Simulation summary

When the complex formed by a Nb-on-Zr substitution and a vacant O site in monoclinic ZrO2 in P21/c, no. 14 (charge 0, spin 1/2, on the O site with 4 Zr at a mean 2.21 Å, about C1 symmetry, nucleus: Zr with 6 O at 2.07 to 2.22 Å, 3.39 Å from the atom with the most spin) is calculated with PBEsol on HSE06 geometries (remark: hardly checked against measurements for such a metal; the isotropic part is numerically unsure by about 3 MHz; the isotropic part lacks core polarization), the ⁹¹Zr isotropic hyperfine coupling constant is 10.3 MHz.
We ran r2SCAN on HSE06 geometries on the complex formed by a La-on-Hf substitution and a vacant O site in HfZrO4 in Pc, no. 7 (polar orthorhombic phase, Hf and Zr in alternate (001) planes, charge 0, spin 1/2, on the O site with 2 Hf and 1 Zr at a mean 2.11 Å, about C1 symmetry, nucleus: Zr with 6 O at 2.04 to 2.23 Å, with the most spin) (remark: the isotropic part is numerically unsure by about 3 MHz; the isotropic part lacks core polarization; in a test radical the isotropic part was over 25% off the all-electron value) and found that its ⁹¹Zr isotropic hyperfine coupling constant is -93.1 MHz.